Computed values

r2SCAN gives LaPtGaH₂ (space group #194) a ΔHf of -0.8 eV atom⁻¹. r2SCAN gives Ta₅Ru (space group #12) a ΔHf of -0.2 eV atom⁻¹. r²SCAN+rVV10 predicts that CsGdHgTe3 (space group Cmcm) has a ΔHf of -1.2 eV atom⁻¹. r2SCAN gives Zr3CoN (space group Cmcm) a ΔHf of -1.0 eV atom⁻¹. r2SCAN gives Ge₂ON₂ (space group #36) a ΔHf of -0.7 eV atom⁻¹. HSE06 predicts that wurtz-stannite Ag₂CdGeS₄ has a ΔHf of -0.5 eV atom⁻¹. r2SCAN gives Cd₃₁MnSe₃₂ (space group #2) a ΔHf of -0.7 eV atom⁻¹. r2SCAN gives AgPt8Sn7S8 (space group P1) a ΔHf of -0.5 eV atom⁻¹. r²SCAN+rVV10 gives RbHCl₂ (space group #140) a ΔHf of -1.5 eV atom⁻¹. HSE06 gives Ba3Y4O9 (space group R3) a ΔHf of -3.3 eV atom⁻¹. r2SCAN predicts that TbTiGe (space group #139) has a ΔHf of -0.8 eV atom⁻¹. r2SCAN predicts that Ba₄Y₂Cu₆NiO₁₅ (space group #38) has a ΔHf of -2.0 eV atom⁻¹. r2SCAN gives TaMnPd₆ (space group #123) a ΔHf of -0.5 eV atom⁻¹. r²SCAN+rVV10 gives Rb₃BP₂ (space group #15) a ΔHf of -0.5 eV atom⁻¹. r²SCAN+U gives ScCrTeO₆ (space group #163) a ΔHf of -2.3 eV atom⁻¹. r2SCAN predicts that Ac₂HgIn (space group #51) has a ΔHf of -0.5 eV atom⁻¹.